First-principles data

According to r²SCAN, intermetallic LaMgAgAl in F-43m has a 450 nm reflectance of 60 %, a 550 nm reflectance of 60 %, a 633 nm reflectance of 57 % and a 650 nm reflectance of 57 %.